According to HSE06 (relaxed in HSE06), an O vacancy in amorphous InGaZnO4 (168-atom sample no. 1, Fermi level at the conduction band minimum, against ½O2) (remark: a learned potential made the glass; not checked against measurements) has a formation energy E^f[X^q] of the lowest-energy site, q = +2 of 2.09 eV and a formation energy E^f[X^q] of the lowest-energy site, q = 0 of 2.29 eV.

According to RPBE//r2SCAN+rVV10, the reaction HfI3* + Cl* + HI(g) → HfI4* + HCl(g) at a top Hf atom (originally bonded to 4 O and 3 Cl) on chlorinated m-HfO2(-111) with 9.2 Cl/nm² (simulation cell with a 1.31 nm² cross-section parallel to the surface) (remark: not checked against measurements; includes the strain of a crowded layer; may include a rearrangement of the surface) has an energy of reaction for ligand uptake of 0.19 eV.

According to optB86b-vdW on r2SCAN geometries, neutral V_Al in cubic RuAl (space group Pm-3m, cubic) (Δμi ≤ 0 and vacancy E_f ≥ 0 as the only bounds on the rich limits, no limits from other compounds) (remark: not checked against measurements; the vacancy wasn't relaxed in its final electronic state; the vacancy reconstructs) has a formation energy under Ru-rich conditions of 2.45 eV and a formation energy under Al-rich conditions of 3.70 eV.

According to HISS, O_i in α-Al2O3 (spin magnetic moments of 0 and 1 μB in charge states 0 and -1, respectively) (remark: one charge is never the lowest (negative U); this method missed its lab check) has an ε(0/-) − Ev of 5.42 eV and an Ec − ε(0/-) of 4.03 eV.